Computed values

Formula & Space group & System & Theory & Remark & Result & experimental value \\
\hline
In3Ga2N5 & Cm & - & GFN1-xTB (tight binding) & - & Θ$_{D}$ (elastic) 337.0 K & - \\
K$_{2}$LaLuTe$_{4}$ & #12 & - & GGA-PBEsol & without LO-TO splitting & ω$_{max}$(Γ) 148 1/cm & - \\
KCdSb & P4/nmm & - & DFT-LDA & doubtful: the k-mesh, or the interpolation on it, may be too coarse & lowest optical phonon frequency at Γ (imaginary shown as negative) 32.71 1/cm & - \\
TaNbO$_{5}$ & #11 & - & GGA-PBEsol & - & electron effective mass m* 0.56 mₑ & - \\
Na$_{2}$PbSnO$_{4}$ & #187 & at p = 5 GPa & PBE+D3(BJ) & - & N(E) within ~0.2 eV of E$_{F}$ 0.116 states/eV per atom & - \\
InNiSb$_{2}$ & #115 & - & GGA-PBE & - & N(E) within ~0.2 eV of E$_{F}$ 0.450 states/eV per atom; average Fermi velocity 5.175 10⁵ m/s & - \\
CuGaSSe & #156 & -0.75% uniaxial deformation along [0001] & PET-MAD-S 1.6 (machine-learned potential) & - & V/N 20.6 Å3/atom & - \\
VN (vanadium nitride) & #225 & at p = 10 GPa & revTPSS & - & N(E) within ~0.2 eV of E$_{F}$ 0.808 states/eV per atom; average Fermi velocity 4.456 10⁵ m/s & - \\
AgCu$_{6}$In$_{5}$ & #156 & at p = 4 GPa & r²SCAN & - & V/N 16.9 Å3/atom & - \\
Al4PAs3 & Amm2 & - & GGA-PBEsol & - & lowest optical phonon frequency at Γ (imaginary shown as negative) 70.85 1/cm & - \\
Ca$_{2}$CdSnF$_{8}$ & #99 & - & PET-MAD-S 1.6+D3(BJ) (machine-learned potential) & without LO-TO splitting & ω$_{max}$(Γ) 495 1/cm & - \\
BaSrZr2O6 & P4/mmm & - & PET-OMat-S (machine-learned potential) & - & bulk elastic modulus 149 GPa & - \\
Cs$_{2}$SnBrI$_{5}$ & #107 & - & PET-MAD-S 1.6 (machine-learned potential) & - & E$_{form}$ -1.29 eV per atom & - \\
CaZnSn2 & P4/mmm & - & GGA-PBE & - & N(E) within ~0.2 eV of E$_{F}$ 0.477 states/eV per atom & - \\
rhombohedral BTO & - & (0001) biaxial strain, ε = +3% & GW (G0W0@LDA) & - & calculated lowest direct band-gap energy E$_{dir}$ 5.051 eV & unstrained BaTiO3 (tetragonal, P4mm): smallest direct gap 3.13 eV (single crystal, 298 K, from k^2 extrapolation, optical absorption edge) \\
MgTl$_{2}$C$_{2}$ & #164 & - & PET-OMAD-S (machine-learned potential) & - & E$_{form}$ 1.26 eV per atom & - \\